Computed values

Within HSE, tetragonal PbTa2O6 [P4/mmm] is found to have a lowest optical phonon frequency at Γ (imaginary shown as negative) of -59.08 cm-1.

cubic TaNiSi [F-43m] (-2% biaxial strain in the (001) plane) was studied in GGA-PBEsol, where its atomic volume equals 14 A^3/atom.

tetragonal MgAg2SiS4 [P-42m] was studied in HSE, where its calculated minimum direct band gap equals 2.746 eV.

SrPb5Te6 [C2/m] was studied in DD-RSH-CAM, where its calculated minimum direct band gap equals 1.411 eV.

Within HSE, hexagonal PbHOBr [P6_3mc] is found to have an atomic volume of 20 A^3/atom.

Within r²SCAN, cubic BaZn [Pm-3m] is found to have an electron-phonon resistivity at 300 K of 26 μΩ·cm.

monoclinic ZnPbSn2S2Se2 [P2/m] was studied in optB88-vdW, where its atomic volume equals 25 A^3/atom.

cubic Na3NbSe4 [I-43m] was studied in GGA-PBEsol, where its calculated minimum direct band gap equals 1.196 eV.

cubic TaGe [P2_13] was studied in r²SCAN, where its e-ph coupling constant equals 0.333 and its mean free path of electrons at 300 K equals 8.454 nm.

Within r²SCAN, Ga2AlAs3 [P-3m1] is found to have a ρ0λ along c of 9.739 10⁻¹⁶ Ω m².

orthorhombic SrCaHf2O6 [Pmc2_1] was studied in r²SCAN+rVV10, where its hole effective mass mh* harmonically averaged over directions equals 0.932 mₑ.

Within r²SCAN, TeO3 [R-3c] (+2.4% biaxial strain in the (0001) plane) is found to have a lattice strain Δd/d0 of the (0001) planes of -1.436 %.

MoWS6 [P4cc] was studied in r²SCAN+D3(BJ) (remark: doubtful: the cell and its end members may not have kept one structure), where its enthalpy of mixing ΔH_mix from the P4/ncc end members WS3 and MoS3 equals -0.364 meV atom⁻¹.

Within PET-MAD-S 1.6 (machine-learned potential), SnGe6S3Te4 [Cm] (remark: doubtful: it relaxed to a cell whose proportions differ from the given one's by over 8%; without LO-TO splitting) is found to have a highest-frequency Γ mode without LO–TO splitting of 267 cm-1.

orthorhombic Cs2H2FI3 [Fmm2] was studied in r²SCAN, where its lowest optical phonon frequency at Γ (imaginary shown as negative) equals -41.48 cm-1.

Hf4SnPbAs6 [I-42m] (-0.8% biaxial strain in the (100) plane) was studied in HSE, where its calculated band gap Eg equals 0.0 eV.

Within r²SCAN, monoclinic BaHBrCl [Pm] is found to have a min. Ba–1NN distance of 3.248 Å and a d_max from Ba to its first coordination shell of 4.057 Å.

Within PET-OMAD-S (machine-learned potential), α-MgH2 [P42/mnm] (at 1.5 GPa) is found to have an elastic stiffness coefficient c11 of 54.30 GPa, an elastic stiffness coefficient c12 of 63.85 GPa, an elastic stiffness coefficient c13 of 38.89 GPa, an elastic stiffness coefficient c33 of 133.1 GPa and an elastic stiffness coefficient c44 of 34.23 GPa.

orthorhombic CsNa2Bi [Pmmn] (-1.5% uniaxial strain along [010], other dimensions held) was studied in MACE-MPA-0 (machine-learned potential), where its lowest optical phonon frequency at Γ (imaginary shown as negative) equals 38.09 cm-1.

Within DFT-LDA, Hf2RuRh [Fm-3m] is found to have an E_f of -0.8 eV per atom.

Within GGA-PBEsol, trigonal Nb2TiSiC4 [P3m1] (+0.8% uniaxial strain along [11-20]) is found to have a DOS near EF (about ±0.2 eV) of 0.395 states/eV per atom, a strain-induced change in total energy of 0.289 meV atom⁻¹ and a tension-positive uniaxial stress of 1.001 GPa.

Within DFT-LDA, RbNaMg2As2 [P4mm] is found to have an E_f of -0.7 eV per atom.

tetragonal Zr2CB [P4mm] was studied in vdW-DF-cx (remark: doubtful: it includes the strain energy of another functional's geometry), where its E_f equals -0.7 eV per atom.

Y3AlN [Pm-3m] was studied in BLYP, where its lowest optical phonon frequency at Γ (imaginary shown as negative) equals 129.9 cm-1.